Crystal	System	Method	Remark	Result
bare α-Al2O3(0001)	reaction AlMe2* → AlMe* + Me* (further dissociation; following AlMe3 → AlMe2* + Me*; the grafted Al is bonded to three O of the surface), 1.37 nm² cell	rev-vdW-DF2//r²SCAN+rVV10	not checked against measurements	activation barrier -0.02 eV; overall barrier (largest rise from any state to a later one) 0.00 eV
amorphous In-Ga-Zn-O (In:Ga:Zn = 2:1:1)	H atom (of a hydroxyl; nearest O at 0.981 and 2.00 Å; its O has Ga at 1.88 Å (which has 4 O), Ga at 1.92 Å (5 O)) at interstitial H (charge +1; as a hydroxyl; nearest metals Ga at 2.4 Å, Ga at 2.6 Å, Ga at 2.8 Å, In at 3.1 Å and Zn at 3.1 Å)	HSE06 on r²SCAN geometries	such values missed their lab check, which had only other elements; a learned potential made the glass	quadrupole coupling C_Q of ²H 0.247 MHz; field-gradient asymmetry η 0.09